{"compound": "Rb4Au2SbBi", "space_group": "Amm2", "system": "neutral Sb vacancy, 32-atom cell", "method": "r2SCAN+D3(BJ)", "calculated electronic gap between occupied and empty levels [eV]": 0.000}
{"compound": "kaliochalcite (KH3Cu2S2O10)", "system": "neutral Vac_O (site 3 of 4), 36-atom cell", "method": "HSE06", "calculated electronic gap between occupied and empty levels [eV]": 2.829, "total magnetic moment per cell [μB]": 4, "highest spin magnetic moment among all atomic sites [μB]": 0.775}
{"compound": "RbBr4", "space_group": "P1", "system": "Ba_Rb (9-fold site), 1 in 6", "method": "B1WC", "calculated electronic gap between occupied and empty levels [eV]": 1.147, "total magnetic moment per cell [μB]": 1, "highest spin magnetic moment among all atomic sites [μB]": 0.240}
{"compound": "Cd2SnS2Se", "space_group": "P3m1", "method": "vdW-DF2", "calculated electronic gap between occupied and empty levels [eV]": 0.000}
{"compound": "ScSi2NbO8", "space_group": "I-4", "system": "neutral F interstitial, 48-atom cell", "method": "r2SCAN50", "calculated electronic gap between occupied and empty levels [eV]": 6.081, "total magnetic moment per cell [μB]": 1, "highest spin magnetic moment among all atomic sites [μB]": 0.700}
{"compound": "Cs2SeF2Cl4", "space_group": "I4/mmm", "system": "neutral Cl_i, 36-atom cell", "method": "PBEsol", "calculated electronic gap between occupied and empty levels [eV]": 0.000}
{"compound": "Rb2K4SbBi", "space_group": "P-6m2", "method": "PBEsol", "calculated electronic gap between occupied and empty levels [eV]": 0.056}
{"compound": "SnGe5Se3Te3", "space_group": "Cm", "system": "In_Ge (site 2 of 5), 20% In", "method": "LDA", "calculated electronic gap between occupied and empty levels [eV]": 0.000}
{"compound": "InAl2PSb2", "space_group": "P3m1", "method": "optB86b-vdW", "calculated electronic gap between occupied and empty levels [eV]": 0.000}
{"compound": "BaSrSi", "space_group": "Pnma", "system": "Y_Ba, 1 in 8", "method": "PBEsol", "calculated electronic gap between occupied and empty levels [eV]": 0.000}
{"compound": "Hg7SeTe6", "space_group": "Cm", "system": "Sb_Te (site 2 of 6), 1 in 18", "method": "HSE06", "calculated electronic gap between occupied and empty levels [eV]": 0.000}
{"compound": "GaAl7N7As", "space_group": "Pm", "method": "HSE06", "calculated electronic gap between occupied and empty levels [eV]": 0.649}
{"compound": "Mg2Cd3ZnTe6", "space_group": "Cm", "system": "Li substituting for Mg (site 1 of 2), 16.7% Li", "method": "PBEsol+D3", "calculated electronic gap between occupied and empty levels [eV]": 0.000}
{"compound": "Y5Sc3Sb8", "space_group": "R-3m", "method": "vdW-DF-cx", "calculated electronic gap between occupied and empty levels [eV]": 0.000}
{"compound": "MoTe2", "space_group": "P-6m2", "system": "neutral Mo-on-Te antisite (site 2 of 4), 48-atom cell", "method": "LDA", "calculated electronic gap between occupied and empty levels [eV]": 0.000}
{"compound": "In3Ga5Se4S4", "space_group": "P1", "system": "As_S (site 2 of 4), 1 in 8", "method": "rVV10", "remark": "doubtful: the moment doesn't fit the electron count, so bands are partly filled on this k-mesh", "calculated electronic gap between occupied and empty levels [eV]": 0.000}
{"compound": "antiperovskite rubidium auride oxide", "space_group": "Pm-3m", "method": "LDA", "calculated electronic gap between occupied and empty levels [eV]": 0.051}
{"compound": "CuAlTe2", "space_group": "I-42d", "system": "Hf substituting for Al, 10% Hf", "method": "r²SCAN", "calculated electronic gap between occupied and empty levels [eV]": 0.596}
{"compound": "TaNbAs2", "space_group": "Imm2", "system": "neutral As vacancy (next to 2 Nb and 4 Ta), under -2.4% of biaxial strain in the (001) plane ({001} on the underlying tetragonal axes), 36-atom cell", "method": "HSE06", "calculated electronic gap between occupied and empty levels [eV]": 0.000}
{"compound": "In3Ga4AlAs8", "space_group": "Cm", "method": "LDA", "calculated electronic gap between occupied and empty levels [eV]": 0.077}
{"compound": "3R delafossite YCuO2", "system": "Rh_Cu, 25% Rh", "method": "PBEsol", "calculated electronic gap between occupied and empty levels [eV]": 0.000}
{"compound": "BaCu2S2", "space_group": "I4/mmm", "method": "r²SCAN", "calculated electronic gap between occupied and empty levels [eV]": 0.749}
{"compound": "Mg4CdZnSe6", "space_group": "P2/m", "system": "neutral Se vacancy (site 4 of 4), 24-atom cell", "method": "optPBE-vdW", "calculated electronic gap between occupied and empty levels [eV]": 0.000}
{"compound": "Sc6AlN7", "space_group": "R-3m", "system": "Ge_N (site 1 of 4), 14.3% Ge", "method": "SG4", "calculated electronic gap between occupied and empty levels [eV]": 0.000}